{"formula": "ordered Hg0.5Zn0.5Se", "sg": "I-42d", "xc": "MACE-MPA-0+D3(BJ) (machine-learned potential)", "G_VRH [GPa]": 16.25, "aggregate Young's modulus Y (VRH) [GPa]": 44.33, "elastic stiffness coefficient c11 [GPa]": 67.62, "elastic stiffness coefficient c12 [GPa]": 49.32, "elastic stiffness coefficient c13 [GPa]": 49.14, "elastic stiffness coefficient c33 [GPa]": 60.67}
{"formula": "TiNi5", "sg": "Cmmm", "xc": "PET-OMat-S (machine-learned potential)", "G_VRH [GPa]": 82.31, "aggregate Young's modulus Y (VRH) [GPa]": 216.2, "νH": 0.313, "longitudinal sound velocity vl (polycrystalline) [km s⁻¹]": 6.037, "polycrystalline transverse sound velocity [km s⁻¹]": 3.149, "Debye temperature from elastic constants [K]": 466.3}